amorphous 5:1:6 indium-gallium-zinc oxide, In atom (neighbours O at 2.08, 2.08, 2.09 and 2.41 Å; H at 1.71 Å; nearest metal Zn at 2.84 Å; 1.71 Å from the defect) at an O vacancy with one H 3.3 Å away (charge -1; as H on metal; the missing O was bonded to 2 In and 2 Zn; the metals nearest to the vacant site are In at 1.6 Å, Zn at 1.8 Å, Zn at 2.0 Å, Zn at 2.3 Å and Zn at 3.6 Å) / DFT (r2SCAN) (remark: not checked against measurements; a learned potential made the glass; it may ionize in a larger cell; metals trap two of the electrons, and in HSE06 such forms are almost never as stable as charge +1; without the cell's charged background, about 0.2 eV higher per unit of positive charge; with the core hole its sign may differ) / initial-state In 1s core-level binding energy shift relative to the In average in the defect-free film -0.34 eV / initial-state indium 1s core-electron binding energy minus that of the same atom without the defect -0.04 eV